{"compound": "SmNiRuGe2", "space_group": "I-4m2", "system": "at 3 GPa", "method": "MVS", "net magnetic moment [μB per atom]": 1.16}
{"compound": "CuPd5Ti2", "space_group": "I4/mmm", "method": "GAM", "net magnetic moment [μB per atom]": 0.16}
{"compound": "Co5Fe5NiPt", "space_group": "Imm2", "system": "+1% biaxial strain in the (001) plane", "method": "PBEsol", "net magnetic moment [μB per atom]": 1.94}
{"compound": "MgMn3SeTe3", "space_group": "Amm2", "method": "GAM", "remark": "not the ground state", "net magnetic moment [μB per atom]": 1.88}
{"compound": "CMn2NiZn", "space_group": "P4/mmm", "system": "spins parallel", "method": "BEEF-vdW", "net magnetic moment [μB per atom]": 0.87}
{"compound": "La2Mn17", "space_group": "R-3m", "method": "PBEsol", "remark": "doubtful", "net magnetic moment [μB per atom]": 0.27}
{"compound": "Co4Cu5Ni", "space_group": "P2/m", "system": "+1.6% uniaxial strain along [100]", "method": "EV93", "net magnetic moment [μB per atom]": 0.73}
{"compound": "MnCN2", "space_group": "P63/mmc", "system": "on the lattice of CoCN2", "method": "MS2", "net magnetic moment [μB per atom]": 0.26}
{"compound": "Cs2F4Ni", "space_group": "I4/mmm", "method": "PBEsol", "net magnetic moment [μB per atom]": 0.00}
{"compound": "AsFe3", "space_group": "Pm-3n", "method": "r2SCAN", "net magnetic moment [μB per atom]": 1.99}
{"compound": "Au2CoCuSn2", "space_group": "C2/m", "method": "PBEsol", "net magnetic moment [μB per atom]": 0.00}
{"compound": "F6MoSr", "space_group": "C2/m", "method": "PBEsol", "net magnetic moment [μB per atom]": 0.25}
{"compound": "Fe2Mn", "space_group": "Fmmm", "system": "+1.6% biaxial strain in the (001) plane", "method": "PBEsol", "net magnetic moment [μB per atom]": 1.69}
{"compound": "LiY2RuO6", "space_group": "C2/m", "system": "at 5 GPa", "method": "WC", "net magnetic moment [μB per atom]": 0.30}
{"compound": "Cl6NiTi", "space_group": "P-31m", "method": "vdW-DF-cx", "net magnetic moment [μB per atom]": 0.25}
{"compound": "CrCuPt6", "space_group": "Fm-3m", "method": "PBEsol", "remark": "doubtful", "net magnetic moment [μB per atom]": 0.26}